DFT results

Calculations on trigonal S2Se2Te2Ti3 (space group P3m1, no. 156) with r2SCAN+rVV10 yield a N(E) within ~0.2 eV of EF of 0.333 states/eV per atom. With PBEsol, we obtain for rhombohedral AuMg4Pd2Rh (space group R-3m, no. 166) a N(E) within ~0.2 eV of EF of 0.423 states/eV per atom. Calculations on ScZrZn4Ga2 (space group P-6m2) with r2SCAN yield a N(E) within ~0.2 eV of EF of 0.481 states/eV per atom. With LAK, we obtain for TiCoPdGa (space group I-4m2) (at 4 GPa) a N(E) within ~0.2 eV of EF of 0.243 states/eV per atom and a Fermi velocity averaged over the Fermi surface of 2.464 10⁵ m/s. Calculations on MoCo2 (space group Cmcm) (at 20 GPa) with HISS+SOC yield a N(E) within ~0.2 eV of EF of 0.520 states/eV per atom. Calculations on NbTiSi (space group Fmmm) with PBEsol+SOC yield a N(E) within ~0.2 eV of EF of 0.707 states/eV per atom. With vdW-DF-cx, we obtain for Al3GaN2As2 (space group Amm2) a N(E) within ~0.2 eV of EF of 0.177 states/eV per atom. In experiments on Mn0.50Zn0.50 (alloy, β1, CsCl type, Pm-3m), the ordered moment is 3.4 μB (for Mn, canted, total Mn moment, neutron diffraction). Calculations on B2 MnZn with r2SCAN yield a N(E) within ~0.2 eV of EF of 0.495 states/eV per atom, a Fermi velocity averaged over the Fermi surface of 6.210 10⁵ m/s, a spin polarisation in the vicinity of the Fermi level of -42.42 % and a largest local magnetic moment (spin contribution) of 3.888 Bohr magnetons. With optB86b-vdW, we obtain for tetragonal PdV4 (space group I4/mmm, no. 139) a N(E) within ~0.2 eV of EF of 1.298 states/eV per atom. Calculations on hexagonal AgLaSn (space group P63/mmc, no. 194) (in the unit cell of MgLaSn) with HSE06 yield a N(E) within ~0.2 eV of EF of 0.260 states/eV per atom. Calculations on cubic CoGaMn2 (space group F-43m, no. 216) (+2.4% biaxial strain parallel to (111)) with PBEsol (remark: doubtful) yield a N(E) within ~0.2 eV of EF of 0.323 states/eV per atom, a Fermi velocity averaged over the Fermi surface of 1.692 10⁵ m/s, a spin polarisation in the vicinity of the Fermi level of 79.17 %, a largest local magnetic moment (spin contribution) of 2.707 Bohr magnetons, a strain energy per atom of 16.73 meV atom⁻¹ and a mean in-plane normal stress in the tension-positive convention of 9.357 GPa. Calculations on orthorhombic HfN3TiZr (space group Imm2, no. 44) with LDA yield a N(E) within ~0.2 eV of EF of 0.384 states/eV per atom.